First-principles data

1. gas-phase reaction ZrCp2Me2 + HF → ZrCp2MeF + CH4: transition-state theory on ωB97M-V//PBE0-D3(BJ) (remark: not checked against measurements; the reactants first form a complex; the barrier from the reactants' complex may be much higher) log10 of the effective first-order rate constant in s⁻¹ for 100 Pa of coreactant at 200 °C 3.1, log10 of the effective first-order rate constant in s⁻¹ for 100 Pa of coreactant at 300 °C 3.0, log10 of the effective first-order rate constant in s⁻¹ for 100 Pa of coreactant at 400 °C 2.9